Computed values

monoclinic Ag3Fe2CoO6 (space group C2/m, #12) | PBE+U | volume 12 Å³/atom
cuprite copper(I) oxide, +1.5% biaxial strain parallel to (001), zero out-of-plane strain | GGA-PBEsol (remark: without LO-TO splitting) | top zone-centre optical mode 623 1/cm [measured: unstrained Cu2O (Pn-3m): highest zone-centre phonon = 637 cm⁻¹ (Γ4- (Γ15-) mode)]
MgCdSe2 (space group P3m1), on the lattice of MgZnSe2 | PET-OMat-S (machine-learned potential) | elastic tensor component C44 10.47 GPa
monoclinic HfTi2O6 (space group C2, #5) | GGA-PBEsol | volume 21 Å³/atom
SnHgSeTe (space group Pm) | HSE06 | calculated Eg 0.0 eV
Tl2Ga2SeTe3 (space group Fmm2), +2% biaxial strain in the (100) plane | PET-OMat-S (machine-learned potential) | volume 33 Å³/atom
InSbSe3 (space group C2/m) | PBE+D3(BJ) | heat of formation -0.4 eV atom⁻¹
monoclinic In5Ga3Te3Se5 (space group Cm, #8) | SevenNet-l3i5+D3(BJ) (machine-learned potential) | minimum optical phonon frequency ω_min at the Γ point (imaginary modes negative) 15.16 1/cm